DFT results

compound, space group, method, remark, alloy formation enthalpy from the P-62m parent compounds Sc6RuSe2 and Sc6RuTe2 [meV/atom]
RuSc6TeSe, P-6, r2SCAN+rVV10, doubtful: it includes the strain energy of another functional's geometry, 6.265